First-principles data

Q: What does r2SCAN+rVV10 give for the reaction Zr(hfac)* + 3 F* → Zr vacancy + ZrF3(hfac)(g) at a top Zr atom (originally bonded to 6 F) on β-ZrF4(100) (1.54 nm² cell) (remark: not checked against measurements)?
A: The desorption energy of the etching product is 4.07 eV.

Task: estimate the HSE06-D3(BJ)//r2SCAN+rVV10 result for the reaction Al(C2H5)3* → Al vacancy + Al(C2H5)3(g) at a top Al atom (originally bonded to 5 F) on 5-coordinate surface site on α-AlF3(01-12) (1.92 nm² cell) (remark: not checked against measurements; a state may be metastable).
Answer: desorption energy of the etching product 2.45 eV